Calculated properties

Ti3NbRu4 (Pmmm) by r2SCAN -> imaginary part of the dielectric constant due to interband transitions at 0.5 eV 46, imaginary part of the dielectric constant due to interband transitions at 0.75 eV 36, imaginary part of the dielectric constant due to interband transitions at 1 eV 24, imaginary part of the dielectric constant due to interband transitions at 1.25 eV 20, imaginary part of the dielectric constant due to interband transitions at 1.5 eV 21, imaginary part of the dielectric constant due to interband transitions at 2 eV 33
Ba2Fe2AlF11 (P32) by r2SCAN+U -> elastic modulus c11 103 GPa, elastic modulus c12 47.4 GPa, elastic modulus c13 44.5 GPa, elastic modulus c33 59.5 GPa, elastic modulus c44 18.5 GPa, elastic modulus c14 -5.0 GPa
NaTlHgS2 (C2/m) by r2SCAN + SOC -> r²SCAN energy gap with spin-orbit interaction 1.17 eV
FrCmTe₂ (P6₃/mmc, no. 194) by r2SCAN+rVV10 -> n-type DOS effective mass 0.84 mₑ, effective density of states for electrons at T = 300 K 1.9e+19 per cm³, energy separation to the next conduction band of the same spin 0.00 eV, hole eff. mass 0.78 mₑ, hole density-of-states effective mass 2.2 mₑ, valence-band effective DOS at 300 K 8e+19 per cm³